{"formula": "FeCo2Si on 4H-SiC(0001)", "xc": "r2SCAN", "interface energy E_int [J/m2]": 3.48}
{"formula": "amorphous Sr0.7Sc0.3O1.15 on 4H-SiC", "xc": "r2SCAN with hybrid band edges", "remark": "a learned potential made the glass; this method failed a lab check: barrier for electrons", "CBO (insulator relative to the semiconductor) [eV]": -0.223}